First-principles data

We ran r2SCAN+rVV10 on ZrO2 with the monoclinic P21/c structure, La acceptors on 6.25% of the cation sublattice, O-site vacancies (1.56%) providing charge compensation (in-plane lattice fixed to the polar phase's (111) plane at +2% biaxial strain, most stable orientation of this phase, one Zr30La2O63 special quasirandom structure) and found that its mean La bond length is 2.375 Å.